First-principles data

Within BLYP, ordered Si$_{0.5}$Ge$_{0.5}$ [P$\bar{6}$m2] (-3.6% (10$\bar{1}$0) biaxial strain, out-of-plane dimension fixed) is found to have an E(ε) − E(0) of 33.20 meV per atom and a mean in-plane stress (negative in compression) of -6.833 GPa.
Within DFT (r2SCAN), TaRuAl$_2$ [I$\bar{4}$m2] is found to have a V/N of 15.1 A^3/atom.
CuAu-ordered GaP$_{0.5}$As$_{0.5}$ [P$\bar{4}$m2] ((001)-plane biaxial strain: +0.75%) was studied in PET-MAD-S 1.6+D3(BJ) (machine-learned potential), where its V/N equals 21.3 A^3/atom.
Measurements on VB2 (P6/mmm) find a Young's modulus of 510 GPa. AlB2-type VB$_2$ [P6/mmm] was studied in DFT-PBEsol, where its DOS near E$_F$ (about ±0.4 eV) equals 0.393 states/eV per atom, its VRH shear modulus G equals 256.0 GPa, its polycrystalline Young's modulus (Hill) equals 597.5 GPa, its C$_{11}$ equals 711.7 GPa, its C$_{12}$ equals 127.0 GPa and its C$_{13}$ equals 132.7 GPa.